Simulation summary

zinc-blende ZnTe, argon at an interstitial site (Ar_i) | DD-RSH-CAM | dNN(Ar–Zn) at q = 0 2.75 Å